{"compound": "amorphous SiO2 with 4.1 OH per nm²", "system": "surface O atom (bonded to Si, and to Ta of the adsorbate; 0.4 Å below the adsorbate-free surface's top heavy atom; one of 3 alike) beside the adsorbed product of the step O-H* + (O)2TaCl3* → (O)3TaCl2* + HCl (earlier: TaCl5 binds at O-H and loses Cl as HCl, then the grafted group loses Cl as HCl to another O-H), coverage 0.69 per nm²", "method": "PBEsol ΔSCF on r2SCAN+rVV10 geometries", "remark": "its lab check passed, but had no case like this; one small patch, and a learned potential made the glass; the surface is metastable, as it has a lower form; the product may have lower forms", "O 1s BE (vs. E_vac of the adsorbate-free surface, one-point calibration to experiment) [eV]": 537.79, "O 1s core-level shift with respect to the substrate line [eV]": -0.37}
{"compound": "bare (0001) surface of α-Al2O3", "system": "surface O atom (bonded to 5 Al; 2.1 Å below the adsorbate-free surface's top heavy atom) beside reacted SiH2Cl2 (split into SiH2 (on O) and 2 × Cl (on Al)), coverage 0.73 per nm²", "method": "r2SCAN ΔSCF on r2SCAN+rVV10 geometries", "remark": "its lab check passed, but had no case like this; other products may be lower", "O 1s BE (vs. E_vac of the adsorbate-free surface, one-point calibration to experiment) [eV]": 535.83, "O 1s core-level shift with respect to the substrate line [eV]": 0.49, "O 1s initial-state shift vs. the substrate line [eV]": 0.57, "final-state (screening) contribution to the O 1s binding energy shift from the substrate line [eV]": -0.08}
{"compound": "(-111)-oriented monoclinic ZrO2 after surface hydroxylation (4.5 × 10¹⁴ OH/cm² in bridging sites)", "system": "surface O atom (bonded to 2 Zr, and to Zr of the adsorbate; 0.4 Å below the adsorbate-free surface's top heavy atom) beside the adsorbed product of the step (O)2Zr(NMe2)2* + H2O → (O)2Zr(NMe2)(OH)* + HNMe2 (earlier: Zr(NMe2)4 binds at O-H and loses NMe2 as HNMe2, then the grafted group loses NMe2 as HNMe2 to another O-H), coverage 0.75 per nm²", "method": "r2SCAN ΔSCF on r2SCAN+rVV10 geometries", "remark": "its lab check passed, but had no case like this; the product may have lower forms", "O 1s BE (vs. E_vac of the adsorbate-free surface, one-point calibration to experiment) [eV]": 534.24, "O 1s core-level shift with respect to the substrate line [eV]": -0.42, "O 1s initial-state shift vs. the substrate line [eV]": -0.51, "final-state (screening) contribution to the O 1s binding energy shift from the substrate line [eV]": 0.09}
{"compound": "non-crystalline InGaZnO4 carrying 6.9 OH per nm² of surface", "system": "surface O atom (bonded to H and Ga, and to Ta of the adsorbate; 0.3 Å below the adsorbate-free surface's top heavy atom) beside the adsorbed product of the step O-TaCl4* + H2O → O-TaCl3(OH)* + HCl (earlier: TaCl5 binds at O-H and loses Cl as HCl), coverage 0.86 per nm²", "method": "r2SCAN ΔSCF on r2SCAN+rVV10 geometries", "remark": "its lab check passed, but had no case like this; one small patch, and a learned potential made the glass; the surface is metastable, as it has a lower form; the product may have lower forms", "O 1s BE (vs. E_vac of the adsorbate-free surface, one-point calibration to experiment) [eV]": 537.66, "O 1s core-level shift with respect to the substrate line [eV]": 3.11, "O 1s initial-state shift vs. the substrate line [eV]": 1.86, "final-state (screening) contribution to the O 1s binding energy shift from the substrate line [eV]": 1.25}
{"compound": "hydroxylated monoclinic HfO2(-111), with 2.3 terminal OH and 2.3 bridging OH per nm²", "system": "O atom (in C9H17HfN2O3; bonded to H and O, and to Hf of the surface; donating an H bond to O) of the adsorbed product of the step O-Hf(C5H5)(NMe2)2* + O3 → O-Hf(C5H5)(NMe2)(NMeCH2-OOOH)* (earlier: HfCp(NMe2)3 binds at O-H and loses NMe2 as HNMe2), coverage 0.76 per nm²", "method": "r2SCAN ΔSCF on r2SCAN+rVV10 geometries", "remark": "its lab check passed, but had no case like this; the product may have lower forms; less sure, as electrons probably drifted into a level that the hole pulls down", "O 1s BE (vs. E_vac of the adsorbate-free surface, one-point calibration to experiment) [eV]": 538.12, "O 1s core-level shift with respect to the substrate line [eV]": 2.91, "final-state (screening) contribution to the O 1s binding energy shift from the substrate line [eV]": 0.63}
{"compound": "(010)-oriented monoclinic ZrO2 between two (001)-oriented TiN electrodes with O added at an areal density of 5.5 nm⁻²", "system": "O atom (bonded to 1 H at 0.97 Å, 1 Ti at 2.06 Å and 1 Zr at 2.12 Å; bonded to the added H; 1.9 Å into the monoclinic ZrO2(010) from the electrode's outer plane) at interstitial H (2.0 Å into the monoclinic ZrO2(010) from the electrode's outer plane) in a stack", "method": "r2SCAN ΔSCF", "remark": "atoms' shifts narrowly missed their lab check; one small model of the interface; the oxide's binding energies are probably too high", "EB(O 1s) relative to EF, calibrated to one measured peak [eV]": 531.73}
{"compound": "structural model 2 of GeO2 on (001)-oriented Ge", "system": "mean line of the regular O atoms inside the amorphous GeO2 in a stack", "method": "r2SCAN ΔSCF on HSE06 geometries", "remark": "one small model of the interface", "O 1s binding energy relative to the Ge valence band maximum, calibrated to one experimental peak [eV]": 531.46}
{"compound": "(110) face of silicon whose topmost atoms each carry a single hydrogen atom", "system": "O atom (in C2H5O2; bonded to H and C) of reacted acetic acid (turned into C2H5O2 (with H from the slab, on Si)), coverage 0.80 per nm²", "method": "HSE06 ΔSCF on r2SCAN+rVV10 geometries", "remark": "other products may be lower", "O 1s BE (vs. E_vac of the adsorbate-free surface, one-point calibration to experiment) [eV]": 537.57}
{"compound": "bare NiSi(010), in the setting Pnma, whose b is the shortest axis", "system": "O atom (in C4H10AlO; bonded to C and Al, and to Si of the surface) of reacted AlMe2(OiPr) (split into C4H10AlO (on Ni and Si) and CH3 (on Si)), coverage 0.44 per nm²", "method": "PBEsol ΔSCF on r2SCAN+rVV10 geometries", "remark": "its lab check passed, but had no case like this; the thin slab distorts; the surface is metastable, as it has a lower form; other products may be lower", "EB(O 1s) (EF = 0, calibrated to one experimental line) [eV]": 532.61}
{"compound": "fluorinated anatase TiO2(001), with 4.7 terminal F per nm²", "method": "r2SCAN ΔSCF on r2SCAN+rVV10 geometries", "remark": "its lab check passed, but had no case like this; the real surface's full reconstruction is left out", "O 1s binding energy (interior line, about 5 Å deep, referenced to the vacuum level, calibrated to one measured line) [eV]": 536.61}
{"compound": "(2×2)-O/Ru(0001) (0.25 ML, hcp hollow)", "system": "surface O atom (bonded to 3 Ru, and to W of the adsorbate; level with the adsorbate-free surface's top heavy atom) beside reacted WOCl4 (split into Cl3OW (on O and Ru) and Cl (on Ru)), coverage 0.99 per nm²", "method": "PBEsol ΔSCF on r2SCAN+rVV10 geometries", "remark": "its lab check passed, but had no case like this; other products may be lower", "EB(O 1s) (EF = 0, calibrated to one experimental line) [eV]": 530.76}
{"compound": "(2×2) phase of fcc-site O on Ir(111) at 1/4 ML coverage", "system": "O atom (in OH; bonded to H, and to Ir of the surface; accepting an H bond from O) of reacted H2O2 (split into 2 × OH (on Ir)), coverage 0.98 per nm²", "method": "RPBE ΔSCF on r2SCAN+rVV10 geometries", "remark": "other products may be lower", "EB(O 1s) (EF = 0, calibrated to one experimental line) [eV]": 530.24}
{"compound": "La2O3(0001) (hexagonal, hydroxylated, 10.0 OH/nm²)", "system": "surface O atom (bonded to H and 2 La, and to Hf of the adsorbate; level with the adsorbate-free surface's top heavy atom) beside the adsorbed product of the step O-H* + O-Hf(NMe2)3* → (O)2Hf(NMe2)2* + HNMe2 (earlier: Hf(NMe2)4 binds at O-H and loses NMe2 as HNMe2), coverage 0.83 per nm²", "method": "PBEsol ΔSCF on r2SCAN+rVV10 geometries", "remark": "its lab check passed, but had no case like this; one of several forms of this termination; the surface is metastable, as it has a lower form; the product may have lower forms; a little less sure, as it converged slowly", "O 1s BE (vs. E_vac of the adsorbate-free surface, one-point calibration to experiment) [eV]": 534.86}
{"compound": "metal-insulator-metal stack (amorphous Al2O3, TiN(001) electrodes, O excess of 5.2 atoms/nm²)", "system": "O atom (bonded to 3 Al at 1.89 to 2.05 Å and 1 Ti at 2.21 Å; 2.3 Å from the defect's centre; 2.1 Å into the amorphous Al2O3 from the electrode's outer plane) at an O vacancy (3.9 Å into the amorphous Al2O3 from the electrode's outer plane) in a stack", "method": "r2SCAN ΔSCF", "remark": "atoms' shifts narrowly missed their lab check; one small model of the interface; the stack has a lower, rebuilt form; the oxide's binding energies are probably too high", "EB(O 1s) relative to EF, calibrated to one measured peak [eV]": 530.64}
{"compound": "O-covered Mo(110) (0.50 ML, threefold sites, 2×1)", "system": "surface O atom (bonded to 3 Mo, and to Si of the adsorbate; 0.3 Å above the adsorbate-free surface's top heavy atom) beside reacted SiCl4 (split into Cl3Si (on O) and Cl (on Mo)), coverage 0.89 per nm²", "method": "PBEsol ΔSCF on r2SCAN+rVV10 geometries", "remark": "its lab check passed, but had no case like this; other products may be lower", "EB(O 1s) (EF = 0, calibrated to one experimental line) [eV]": 532.06}
{"compound": "gaseous ozone (O3)", "system": "O atom (bonded to O; one of 2 alike), isolated molecule", "method": "PBEsol ΔSCF on r2SCAN+rVV10 geometries", "oxygen 1s ionisation energy referred to the vacuum level and calibrated against one measured line [eV]": 541.77, "ΔBE(O 1s) vs. gas-phase H2O (reference O bonded to 2 H) [eV]": 1.87}